Simulation summary

compound & space group & theory & theoretical band-gap energy [eV] \\
\hline
ScTi36Si17N18 & P-6m2, hexagonal & r²SCAN & 0.00 \\
gadolinium silver gallium oxide (Gd8AgGa7O24) & P-1, triclinic & HSE & 1.52 \\